## tetragonal HfN2Ti3 (space group P4mm), +1.5% uniaxial strain along [001]
r²SCAN+SOC results
calculated band gap: 0.0 eV

## orthorhombic HgS3Se2Zn4 (space group Imm2)
r²SCAN+SOC results
calculated band gap: 1.3 eV

## tetragonal InPt3 (space group I4/mmm), +0.8% uniaxial strain along [110]
HSE03 results
calculated band gap: 0.0 eV
experiment: unstrained InPt3 (Cu3Au type, Pm-3m): band gap 0 eV (a metal, no gap)

## orthorhombic GeMoSi2Ti4 (space group Imm2)
HSE06 results
calculated band gap: 0.0 eV

## trigonal CrO6RbTe (space group P312), at 5 GPa
M06-2X results
calculated band gap: 5.3 eV

## tetragonal Al2Ru5Ti3 (space group P4/mmm), on the lattice of Ti3Co5Al2
r2SCAN results
calculated band gap: 0.0 eV

## Pb5SnZnSe7 (space group R3m)
r2SCAN results
calculated band gap: 0.5 eV

## tetragonal BeLi2Se4Sn (space group I-4), at 0.5 GPa
SG4 results
calculated band gap: 1.9 eV

## C16H8F6O6S2 (space group P-1)
GW (G₀W₀@PBE) results
calculated band gap: 3.9 eV

## HfZrSnSe6 (space group R-3), R-3 order with 0% unlike pairs
HSE06+D3 results
calculated band gap: 0.7 eV

## trigonal Cd2SSn4Te5 (space group P3m1), on the lattice of Sn4Ge2STe5
LDA results
calculated band gap: 0.0 eV

## rhombohedral LaP2Ta (space group R-3m)
AM05 results
calculated band gap: 0.0 eV

## rhombohedral As2Ba3O8 (space group R-3m)
HSE12s results
calculated band gap: 6.6 eV

## MgGa2O4 (space group Pnma), +1.12% shear strain between [100] and [010]
HSE06 results
calculated band gap: 4.8 eV

## C4H16Cl4FeN2 (space group P21/c), at 1.5 GPa
HSE06+D3(BJ) results
calculated band gap: 3.6 eV

## rhombohedral AsBN4Si (space group R3), on the lattice of BSiPN4
HSE03 results
calculated band gap: 5.7 eV

## hexagonal AlCrPt (space group P6_3/mmc)
LAK results
remark: not the ground state
calculated band gap: 0.0 eV

## triclinic C3S8 (space group P-1)
M05 results
calculated band gap: 3.0 eV

## Sr3Ga2O6 (space group R-3c)
HSE06 results
calculated band gap: 3.9 eV

## monoclinic Ge5MoNb2Si (space group C2)
LDA results
calculated band gap: 0.0 eV

## monoclinic CrFeIr2 (space group P2/m)
PBEsol results
calculated band gap: 0.0 eV

## tetragonal Mg3Mn2Ni (space group P4/mmm)
vdW-DF-cx results
calculated band gap: 0.0 eV

## monoclinic Ba5Mg (space group C2/m)
HSE06 results
calculated band gap: 0.0 eV

## trigonal Al5InN6 (space group P3m1)
LDA (VWN) results
calculated band gap: 1.5 eV

## orthorhombic Cd2Pb3S3Se2 (space group Imm2)
HSE06 results
calculated band gap: 1.6 eV

## rhombohedral In3O7V (space group R3m), -2% biaxial strain in the (0001) plane
PBEsol results
calculated band gap: 2.6 eV

## monoclinic CdNaRbTe2 (space group P2/m)
HSE06 results
calculated band gap: 2.3 eV

## Al3B3N3SbP2 (space group P31m), +1.5% biaxial strain in the (0001) plane
evGW0@PBEsol results
calculated band gap: 1.3 eV

## TiNbC (space group P-3m1), P-3m1 order with 12% unlike pairs
HSE06 results
calculated band gap: 0.0 eV

## triclinic C5H6N2O4 (space group P-1), at 6 GPa
HSE06+D3(BJ) results
calculated band gap: 4.4 eV

## monoclinic BaMg2O7Si2 (space group C2/c), +4.5% biaxial strain in the (001) plane
HSE06 results
remark: doubtful
calculated band gap: 6.0 eV

## tetragonal GaGePt6 (space group I-42m)
r²SCAN+SOC results
calculated band gap: 0.0 eV